DFT results

When N on O's site in amorphous InGaZnO4 of low density (5.53 g/cm³) (at an O site originally bonded to Ga at 1.86 Å, Zn at 1.94 Å, In at 2.32 Å, In at 2.40 Å) is calculated with hybrid DFT (HSE06) (remark: a learned potential made the glass; not checked against measurements, and a related check on crystals missed; a single hole may be bound too weakly; one site in one model), the correlation energy U including structural relaxation is -0.05 eV.

We ran DFT (r2SCAN) on near-interfacial nitrogen vacancy in the Al$_2$O$_3$/GaN(0001) system (4.1 Å into the GaN from interface 1, the Ga face, (0001), of GaN against Al2O3, at a site bonded to 4 Ga) (remark: one site in one model; the same calculation in HSE06 missed its lab check) and found that its effective correlation energy U (negative for negative-U behavior), charge state +2 is -0.02 eV, its effective correlation energy U (negative for negative-U behavior), charge state +1 is 2.37 eV and its effective correlation energy U (negative for negative-U behavior), charge state 0 is 0.16 eV.

We ran DD-PBE0 on N on O's site in amorphous In-Ga-Zn oxide (In:Ga:Zn = 1:3:2) (at an O site originally bonded to Ga at 1.84 Å, Zn at 1.98 Å, Ga at 2.01 Å, Zn at 2.16 Å) (remark: a learned potential made the glass; not checked against measurements, and a related check on crystals missed; a single hole may be bound too weakly; one site in one model) and found that its correlation energy U including structural relaxation is -0.72 eV.

When interstitial H near the interface of Si3N4 on Si(001) (2.1 Å into the Si from interface 1, bonded to 1 Si at charge +1, bonded to 1 Si at charge -1) is calculated with TASK (remark: one site in one model; its depth differs with its charge; the same calculation in HSE06 missed its lab check), the effective correlation energy U (negative for negative-U behavior), charge state 0 is 0.94 eV.

We ran DD-PBE0 on N on O's site in amorphous In-Zn oxide (In:Zn = 1:2) (at an O site originally bonded to Zn at 1.93 Å, Zn at 2.07 Å, Zn at 2.07 Å, Zn at 2.15 Å, Zn at 2.16 Å) (remark: a learned potential made the glass; not checked against measurements, and a related check on crystals missed; a single hole may be bound too weakly; one site in one model) and found that its correlation energy U including structural relaxation is -0.36 eV.

We ran HISS on a Si dangling bond (backed by three N) near the interface of SiO2 on Si3N4 (model 2) (2.3 Å into the amorphous Si3N4 from interface 1) (remark: one site in one model; the same calculation in HSE06 missed its lab check) and found that its effective correlation energy U (negative for negative-U behavior), charge state 0 is 1.51 eV.

We ran HISS on interstitial O near the interface of amorphous SiO2 on amorphous InGaZnO4 (model 2) (1.1 Å into the amorphous InGaZnO4 from interface 2, bonded to 2 In + 1 Zn at charge +2, bonded to 2 In + 1 Zn at charge -2) (remark: one site in one model; the defect moves or rebonds away from this site; the same calculation in HSE06 missed its lab check) and found that its effective correlation energy U (negative for negative-U behavior), charge state +1 is 0.76 eV.

When O_i in amorphous In$_2$O$_3$ (at a site where it rests at charge 0 as a peroxide ion, with O bonded to In at 2.17 Å, In at 2.46 Å, In at 2.46 Å, and O bonded to In at 2.12 Å, In at 2.22 Å) is calculated with hybrid DFT (HSE06) (remark: a learned potential made the glass; not checked against measurements, and a related check on crystals missed; a single hole may be bound too weakly; one site in one model; includes a lasting rearrangement of the glass), the correlation energy U including structural relaxation is -0.89 eV.

When a Si dangling bond (backed by three Si, a centre of the Pb family) near the interface of SiO$_2$ on a Si(110) substrate (0.9 Å into the Si from interface 2) is calculated with hybrid DFT (HSE06) (remark: one site in one model; this method failed its lab check), the effective correlation energy U (negative for negative-U behavior), charge state 0 is 0.98 eV.

When N on O's site in amorphous In-Ga oxide (In:Ga = 1:5) (at an O site originally bonded to Ga at 1.85 Å, Ga at 1.86 Å, In at 2.18 Å) is calculated with hybrid DFT (HSE06) (remark: a learned potential made the glass; not checked against measurements, and a related check on crystals missed; a single hole may be bound too weakly; one site in one model), the correlation energy U including structural relaxation is 0.05 eV.

When substitutional N at the O site in a-InGaZnO with In:Ga:Zn = 10:1:1 (at an O site originally bonded to Zn at 1.97 Å, In at 2.13 Å, Ga at 2.15 Å, In at 2.21 Å) is calculated with hybrid DFT (HSE06) (remark: a learned potential made the glass; not checked against measurements, and a related check on crystals missed; a single hole may be bound too weakly; one site in one model), the correlation energy U including structural relaxation is 0.29 eV.

We ran TASK on a C vacancy near the SiO$_2$/4H-SiC interface, with SiO$_2$ on both polar faces (0.6 Å into the 4H-SiC from interface 2, the C face, (000-1), of 4H-SiC against SiO2, at a site bonded to 4 Si) (remark: one site in one model; the same calculation in HSE06 missed its lab check) and found that its effective correlation energy U (negative for negative-U behavior), charge state -1 is 0.08 eV.

We ran DFT (r2SCAN) on a three-coordinate Si site (bonded to 2 Si and 1 O) close to the interface in the Si(001)/nitrided SiO$_2$ IL/HfO$_2$ stack (0.4 Å into the Si from interface 1, the upper (001) face of Si against SiO2) (remark: one site in one model; the same calculation in HSE06 failed its lab check) and found that its effective correlation energy U (negative for negative-U behavior), charge state 0 is 0.84 eV.

When interstitial O in amorphous In-Zn oxide (In:Zn = 1:3) (at a site where it rests at charge 0 as a peroxide ion, with O bonded to Zn at 2.12 Å, In at 2.16 Å, and O bonded to Zn at 1.99 Å, Zn at 2.04 Å, Zn at 2.13 Å) is calculated with hybrid DFT (HSE06) (remark: a learned potential made the glass; not checked against measurements, and a related check on crystals missed; a single hole may be bound too weakly; one site in one model), the correlation energy U including structural relaxation is -0.51 eV.

We ran HSE06 (relaxed in HSE06) on interstitial O in a non-crystalline In-Ga-Zn mixed oxide (In:Ga:Zn = 1:2:1 by moles of metal) (at a site where it rests at charge 0 as a peroxide ion, with O bonded to Ga at 1.91 Å, Ga at 2.11 Å, and O bonded to Ga at 1.95 Å, Zn at 2.03 Å) (remark: a learned potential made the glass; not checked against measurements, and a related check on crystals missed; one site in one model; includes a lasting rearrangement of the glass) and found that its correlation energy U including structural relaxation is -1.07 eV.

When H interstitial defect in the vicinity of the orthorhombic Hf$_{0.5}$Zr$_{0.5}$O$_2$(100)/a-SiO$_2$ interface (4.0 Å into the orthorhombic Hf0.5Zr0.5O2 from interface 2, bonded to 1 O at charge +1, bonded to 2 Hf + 1 Zr at charge -1) is calculated with DFT (r2SCAN) (remark: one site in one model; the H stays a proton, with its electrons on the stack's own atoms; the same calculation in HSE06 missed its lab check), the effective correlation energy U (negative for negative-U behavior), charge state 0 is -1.99 eV.

We ran DFT (r2SCAN) on oxygen vacancy (V_O) close to the interface between amorphous Al$_2$O$_3$ and amorphous InGaZn$_4$O$_7$ (0.2 Å into the amorphous Al2O3 from interface 1, at a site bonded to 1 Al + 1 Ga + 2 Zn) (remark: one site in one model; a nearby site is lower; a lower state of another sort isn't counted; not converged with the cell's size; a lower structure may be missing; the same calculation in HSE06 missed its lab check) and found that its effective correlation energy U (negative for negative-U behavior), charge state +1 is -0.72 eV.

We ran HISS on an interstitial O2 molecule in amorphous In-Zn oxide (In:Zn = 1:1) (at a site beside a void where it rests at charge 0 as a triplet O2 molecule, with O bonded to Zn at 2.39 Å, and O bonded to Zn at 2.46 Å) (remark: a learned potential made the glass; not checked against measurements, and a related check on crystals missed; one site in one model; includes a lasting rearrangement of the glass) and found that its correlation energy U including structural relaxation is 0.62 eV.

We ran TASK on oxygen vacancy near the Si$_4$O$_5$N$_2$/Si(001) interface (2.8 Å into the amorphous Si4O5N2 from interface 1, at a site bonded to 2 Si) (remark: one site in one model; includes a wider rearrangement of the stack; not converged with the cell's size; the same calculation in HSE06 missed its lab check) and found that its effective correlation energy U (negative for negative-U behavior), charge state +1 is -0.37 eV.

When O interstitial in an amorphous In-Ga mixed oxide (In:Ga = 1:2 by moles of metal) (at a site where it rests at charge 0 as a peroxide ion, with O bonded to Ga at 1.91 Å, Ga at 1.94 Å, and O bonded to Ga at 1.99 Å, Ga at 2.03 Å) is calculated with DFT (r2SCAN) (remark: a learned potential made the glass; not checked against measurements, and a related check on crystals missed; a single hole may be bound too weakly; one site in one model), the correlation energy U including structural relaxation is -0.47 eV.

We ran DD-PBE0 on interstitial O in a non-crystalline In-Ga-Zn mixed oxide (In:Ga:Zn = 1:1:2 by moles of metal) (at a site where it rests at charge 0 as a peroxide ion, with O bonded to Ga at 1.89 Å, Ga at 1.97 Å, and O bonded to Zn at 2.10 Å, In at 2.14 Å) (remark: a learned potential made the glass; not checked against measurements, and a related check on crystals missed; a single hole may be bound too weakly; one site in one model; includes a lasting rearrangement of the glass) and found that its correlation energy U including structural relaxation is -0.67 eV.

When O interstitial in an amorphous Ga-Zn mixed oxide (Ga:Zn = 2:1 by moles of metal) (at a site where it rests at charge 0 as a peroxide ion, with O bonded to Ga at 2.04 Å, Ga at 2.21 Å, and O bonded to Zn at 1.94 Å, Ga at 2.03 Å) is calculated with HSE06 (relaxed in HSE06) (remark: a learned potential made the glass; not checked against measurements, and a related check on crystals missed; one site in one model), the correlation energy U including structural relaxation is -0.49 eV.

We ran TASK on interstitial H near the interface of Al2O3 on 4H-SiC(0001) (4.9 Å into the amorphous Al2O3 from interface 1, the Si face, (0001), of 4H-SiC against Al2O3, bonded to 1 O at charge +1, bonded to 2 Al at charge -1) (remark: one site in one model; its depth differs with its charge; the same calculation in HSE06 missed its lab check) and found that its effective correlation energy U (negative for negative-U behavior), charge state 0 is -2.93 eV.

We ran hybrid DFT (HSE06) on substitutional N at the O site in a-InGaZnO with In:Ga:Zn = 2:1:1 (at an O site originally bonded to Zn at 1.98 Å, In at 2.07 Å, In at 2.15 Å, In at 2.28 Å) (remark: a learned potential made the glass; not checked against measurements, and a related check on crystals missed; a single hole may be bound too weakly; one site in one model) and found that its correlation energy U including structural relaxation is -0.94 eV.

When interstitial oxygen near the interface between amorphous Al$_2$O$_3$ and the underlying amorphous InGa$_3$Zn$_2$O$_8$ (2.9 Å into the amorphous Al2O3 from interface 2, bonded to 2 O at charge +2, bonded to 3 Al at charge -2) is calculated with DFT (r2SCAN) (remark: one site in one model; the same calculation in HSE06 missed its lab check), the effective correlation energy U (negative for negative-U behavior), charge state +1 is 1.07 eV, the effective correlation energy U (negative for negative-U behavior), charge state 0 is 0.57 eV and the effective correlation energy U (negative for negative-U behavior), charge state -1 is 0.24 eV.

We ran HSE06 (relaxed in HSE06) on self-trapped holes (a peroxide at charge +2) in amorphous Ga-Zn oxide (Ga:Zn = 5:1) (on atoms within a few Å of an O site at the top of the valence band, originally bonded to Ga at 1.88 Å, Ga at 1.91 Å, Zn at 1.92 Å) (remark: a learned potential made the glass; not checked against measurements, and a related check on crystals missed; one site in one model) and found that its correlation energy U including structural relaxation is -0.43 eV.

We ran hybrid DFT (HSE06) on an extra hydrogen atom in an interstitial position near the boundary between HfO$_2$/SiO$_2$ and the (001) face of Si$_{0.5}$Ge$_{0.5}$ strained to match silicon (6.7 Å into the Si0.5Ge0.5 from interface 1, the upper (001) face of Si0.5Ge0.5 against SiO2, bonded to 1 Ge + 1 Si at charge +1, bonded to 1 Si at charge -1) (remark: one site in one model; includes a wider rearrangement of the stack; its depth differs with its charge; this method missed its lab check) and found that its effective correlation energy U (negative for negative-U behavior), charge state 0 is -0.58 eV.

We ran hybrid DFT (HSE06) on an interstitial O$_2$ molecule in a-InGaO with In:Ga = 1:1 (mean over sites beside voids) (remark: a learned potential made the glass; not checked against measurements, and a related check on crystals missed) and found that its correlation energy U including structural relaxation is 0.21 eV.

When an N vacancy near the interface of SiO$_2$ deposited on the polar faces of GaN (3.9 Å into the GaN from interface 1, the Ga face, (0001), of GaN against SiO2, at a site bonded to 4 Ga) is calculated with TASK (remark: one site in one model; the same calculation in HSE06 missed its lab check), the effective correlation energy U (negative for negative-U behavior), charge state +1 is 2.47 eV and the effective correlation energy U (negative for negative-U behavior), charge state 0 is -0.08 eV.

We ran DFT (r2SCAN) on an O vacancy near the interface of monoclinic HfO2(001) on amorphous SiO2 (1.7 Å into the monoclinic HfO2 from interface 2, at a site bonded to 3 Hf) (remark: one site in one model; the same calculation in HSE06 missed its lab check) and found that its effective correlation energy U (negative for negative-U behavior), charge state 0 is 1.30 eV and its effective correlation energy U (negative for negative-U behavior), charge state -1 is 0.08 eV.

When an interstitial O2 molecule in amorphous In-Zn oxide (In:Zn = 2:1) (at a site beside a void where it rests at charge 0 as a triplet O2 molecule, with O bonded to no metal, and O bonded to no metal) is calculated with DD-PBE0 (remark: a learned potential made the glass; not checked against measurements, and a related check on crystals missed; one site in one model), the correlation energy U including structural relaxation is 0.94 eV.

We ran HISS on N on O's site in amorphous Ga2O3 (at an O site originally bonded to Ga at 1.86 Å, Ga at 1.90 Å, Ga at 1.92 Å) (remark: a learned potential made the glass; not checked against measurements, and a related check on crystals missed; a single hole may be bound too weakly; one site in one model) and found that its correlation energy U including structural relaxation is -0.07 eV.